Simulation summary

## surface reaction BH3* + F* ⟶ BH2* + HF* on the Mo(110) slab
optB88-vdW//rev-vdW-DF2 results
remark: not checked against measurements
reaction energy relative to isolated adsorbed species, without coadsorbate interactions: 1.56 eV

## bare ruthenium(0001), reaction HfCp(NMe2)3 → C11H22HfN3* + H* (by C-H scission; HfCp(NMe2)3 = (cyclopentadienyl)tris(dimethylamido)hafnium) at a full inhibitor layer of pyridine (bound by pyridine → pyridine*; 2.5 per nm²), 1.57 nm² surface unit cell
optB88-vdW//r²SCAN+rVV10 results
remark: not checked against measurements; a product has no bond to the surface, and might desorb
ΔE_r for forming the adsorbed products from the non-interacting reactants: -0.07 eV

## amorphous SiO2 with 4.1 OH per nm², reaction [C5H9O2]* + MoCl5 → Cl* + [C5H9O2]MoCl4 at a full inhibitor layer of pivalic acid (bound by tBuCOOH + OH* → C5H9O2* + H2O; 2.8 per nm²), less one molecule per cell,, 1.45 nm² cell
rev-vdW-DF2//r²SCAN+rVV10 results
remark: not checked against measurements; one patch of a glass that a learned potential made; the slab has a lower form
ΔE_r for forming the adsorbed products from the non-interacting reactants: -0.26 eV
reaction energy from the separated reactants to the separated products: 0.01 eV